Simulation summary

r2SCAN meta-GGA run on B-decorated Σ3(110) twist GB in bcc-W, at interstitial sites, 4.69 atoms nm⁻² of solute finished: shortest B-W distance = 2.08 Å, Bader charge of the B solute = -1.16 e, expansion normal to the boundary, relative to the clean one = 0.21 Å